First-principles data

With PBEsol, we obtain for tetragonal (P42/nmc) HfO2 with Gd on 3.12% of the cation sites, Sc on 3.12% of the cation sites and compensating vacancies on 1.56% of the O sites (stress-free, one quasi-random Hf30GdScO63 cell) (remark: the same calculation in r2SCAN+rVV10 missed its lab check; the tetragonal cell is distorted, and is tetragonal only on average) an E − E_Pca2_1 of 33.6 meV per formula unit.